Simulation summary

- CaPt2Al9 (space group #141): r2SCAN unscreened Drude plasma frequency ħω_p 3.30 eV, smallest principal Drude plasma energy ħω_p 2.19 eV, lowest-energy plasmon 16.66 eV, plasmonic figure of merit −ε′/ε″ at 633 nm 0.30, fraction of incident sunlight absorbed by an opaque specimen 32 %, luminous transmittance of a 10 nm thick film 15 %